First-principles data

formula, symmetry, case, functional, remark, result
"a single Ru adatom on TiN(111), with a full layer of NH in the places of the next N", -, unreacted with the surface, r2SCAN+rVV10, this method missed its lab check; an idealized termination, "−E_ads, relative to the free atom (positive for stable adsorption) 2.93 eV"
gaseous RuClBr2⁻, -, "quintet, anion of: dibromochlororuthenium", ωB97X-D3(BJ), -, energy of zero-point vibrations 0.059 eV
amorphous InGaZnO4, -, "Zn atom (bonded to 5 O at 2.01 to 2.23 Å), defect-free, quenched sample 5", r²SCAN, such values missed their lab check; a learned potential made the glass, ⁶⁷Zn quadrupolar coupling constant C_Q 17.8 MHz; ηQ 0.47
amorphous silicon oxycarbide with 9% C and no H (modelled as Si42C10O64), -, "reaction Si-C + NH3 → Si-NH2 + H-C of one molecule with one Si-C bond, at one 1.97 Å bond picked as typical, with the attacked Si bonded to 3 O and 1 C, and the leaving C to 4 Si at angles of 100°, 110° and 111° to the bond", transition-state theory on r2SCAN+rVV10, "not checked against measurements; the glass is a bond-switching model; other bonds change too; rough, as the saddle's unstable mode wasn't resolved; no tunnelling or back reaction", common logarithm of the rate per bond in s⁻¹ at sorption equilibrium with 1 bar of gas at 400 °C -22.2; common logarithm of the rate per bond in s⁻¹ at sorption equilibrium with 1 bar of gas at 900 °C -11.0
Ru2 supported on (2×1)-reconstructed Si0.5Ge0.5(100) with a single H bonded to each atom of every surface dimer, -, "minimum-energy geometry found, adsorbate–surface reaction allowed", r2SCAN+rVV10, "an atom lies within the surface; it reacts with the surface, and a lower structure may well be missing", shortest Ru-Ru internuclear distance in the cluster 3.00 angstrom; shortest interatomic distance to Si in the surface 2.22 angstrom; net Bader charge of the cluster -1.70 e; net Hirshfeld spin moment of the cluster 0.0 μ_B; adhesion energy relative to the free cluster frozen in its supported geometry (positive = bound) 7.76 eV
"HexSH adsorbed on Ru(0001), with a full layer of H in fcc hollows", -, "adsorbed without dissociation, 0.99/nm²", r2SCAN+rVV10, -, shortest nonbonded distance from S of the adsorbed species to Ru of the substrate surface 3.82 angstrom
amorphous In-Ga-Zn-O (In:Ga:Zn = 2:1:3), -, "O atom (bonded to 1 In, 1 Ga and 2 Zn; 3.04 Å from the defect) at an O vacancy holding one H (charge -1; as H on metal; the missing O was bonded to 1 In, 2 Ga and 1 Zn; nearest metals Ga at 1.3 Å, In at 1.7 Å, Zn at 2.7 Å, Ga at 3.1 Å and Zn at 3.3 Å)", r²SCAN, "not checked against measurements; a learned potential made the glass; metals trap two of the electrons, and in HSE06 such forms are almost never as stable as charge +1; without the cell's charged background, about 0.2 eV higher per unit of positive charge; with the core hole its sign may differ", initial-state O 1s core-level binding energy shift relative to the O average in the defect-free film 0.43 eV; initial-state O 1s core-level shift (CLS) from the same atom's binding energy in the pristine structure -0.20 eV
aqueous half-reaction [Sn(OH)3(H2O)3]⁺ + 2 H⁺ + 2 e⁻ ⇌ [Sn(OH)(H2O)3]⁺ + 2 H2O, -, -, ωB97M-V/C-PCM//B3LYP-D4 with no outer waters, the same calculation in ωB97M-V/SMD missed its lab check, standard reduction potential E° versus the standard hydrogen electrode 0.39 V
4H-SiC, P63mc, "V on C's site, 4H polytype, quasi-cubic (k) C site, charge +3, V relaxed off the site, like an interstitial beside a vacancy, no free-carrier scattering, 1e20 defects/cm³, averaged over directions", r2SCAN + T-matrix and Boltzmann transport, this method missed its lab check on dopants that give free carriers; the defect's scattering is probably a little low, "κL (300 K, defect IFC perturbation only) 161 W/m-K"
pyridine adsorbed on bare monoclinic WO3(001), -, "adsorbed without dissociation, 0.92/nm²", RPBE-D3//r2SCAN+rVV10, -, "adsorption energy, negative when adsorption is favourable -1.20 eV"
N_O in amorphous In-Ga-Zn-O (In:Ga:Zn = 3:1:1), -, averaged over sites, r²SCAN, "a learned potential made the glass; not checked against measurements, and a related check on crystals missed; a single hole may be bound too weakly", effective correlation energy U_eff 0.22 eV
cyclo[C(CH2CH3)CH2CH2CH2CH]* → cyclo[C(CH2CH3)CH2CH2CHCH]* + H* on Si-terminated IrSi(011) (b < a < c), -, -, RPBE//rev-vdW-DF2, -, transition-state energy relative to the gas-phase reactant 0.93 eV
(100) surface of HfF4, -, "reaction Hf* + F* + iPrOH(g) → Hf(OiPr)* + HF(g) at a top Hf atom (originally bonded to 6 F), in-plane supercell area: 1.52 nm2", HSE06-D3(BJ)//r2SCAN+rVV10, not checked against measurements, reaction energy for uptake of the ligand -0.24 eV
the aqueous cleavage of the Si-N bond of Si(NHSiH3)2(NH2)-NHSiH3 (a cluster model of silicon nitride) by H3PO4, -, "3 further explicit waters, etchant at 1 mol/L, associative path", PBE0-D3(BJ)/SMD//B3LYP-D4, this method missed its lab check, Gibbs free energy change from the separated reactants to the product complex at 25 °C -58.4 kJ/mol
Sm-doped tetragonal (P42/nmc) HfO2 with Sm on 18.8% of cation sites and compensating vacancies on 4.69% of O sites, -, "zero external stress, random alloy modelled by one Hf26Sm6O61 SQS", HSE06 on r2SCAN+rVV10 geometries, "not checked against measurements; the tetragonal cell is distorted, and is tetragonal only on average; nearer to cubic than to tetragonal; 4f levels left out", calculated energy band gap (counting any defect levels) 5.65 eV
clean W(110) surface, -, "reaction Ru(EtCp)2 → C14H17Ru* + H* (by C-H scission; Ru(EtCp)2 = bis(ethylcyclopentadienyl)ruthenium) at a full inhibitor layer of 3-hexyne (bound by hexyne → C6H9* + ½ H2; 3.4 per nm²), less one molecule per cell,, 1.48 nm² periodic slab model", rev-vdW-DF2//r2SCAN+rVV10, not checked against measurements, "apparent activation energy relative to the separated reactants 0.35 eV; activation energy Ea referenced to the adsorbed state 1.12 eV; ETS(inhibited) − ETS(uninhibited), each at its best site 3.81 eV; ΔEr for forming the adsorbed products from the non-interacting reactants -1.04 eV"